Task: estimate the GGA-PBEsol result for P at the [1-210](20-21) STGB in hcp Ru (tilt axis [1-210], boundary plane (20-21)) (one solute atom per 0.72 nm²) (remark: only its sign in r2SCAN was checked against measurements).
Answer: Rice-Wang change in the work of separation per solute atom (negative if embrittling) (solute at its most stable site on either fracture surface) -1.69 eV

Task: estimate the RPBE+D4 result for C at the coincidence interface of Ru(0001) with two sheets of graphene (one solute atom per 0.82 nm², matched at 13:16 surface cells, rotated by 13.9°, graphene strained by -1% and -1%) (remark: the same calculation in r2SCAN missed its lab check; an idealized interface, with no sites tried inside the graphene).
Answer: Rice-Wang change in the work of separation per solute atom (negative if embrittling) (solute on the graphene fracture surface) 5.42 eV

Task: estimate the RPBE result for S substituting for Ni at the Σ5 (210)[001] symmetric tilt grain boundary in fluorite NiSi₂ (one solute atom per 1.30 nm²) (remark: not checked against measurements; the cut leaves faces that lie above the crystal's plain ones).
Answer: Rice-Wang change in the work of separation per solute atom (negative if embrittling) (solute at its most stable site on either fracture surface) -2.22 eV

Q: What does r²SCAN give for N segregated at the Σ5 (210)[001] symmetric tilt grain boundary in fcc Cu (one solute atom per 0.86 nm²) (remark: only its sign was checked against measurements)?
A: The Rice-Wang change in the work of separation per solute atom (negative if embrittling) (solute left where the cleavage finds it) is -0.38 eV and the change in the work of separation per area (solute left where the cleavage finds it) is -0.07 J/m².